Calculated properties

compound  case  functional  remark  change in apparent activation energy relative to the clean surface, both measured from the gas phase [eV]
reaction NH3* → NH2* + H* on Ru(0001) precovered with 0.6 cymene per nm²  1.59 nm² cell, cymene: p-cymene  rev-vdW-DF2  this method missed its lab check on clean surfaces' barriers; the clean surface's cell may differ in width  0.22
the reaction MoCp(CO)2(NO)* → MoCp(CO)2* + NO* on Mo(110) precovered with 1.1 (Cp) per nm²  1.75 nm² cell  optB88-vdW//rev-vdW-DF2  the same calculation in rev-vdW-DF2 missed its lab check on clean surfaces' barriers; only an estimate, as no saddle converged; the clean surface's value is doubtful  -0.09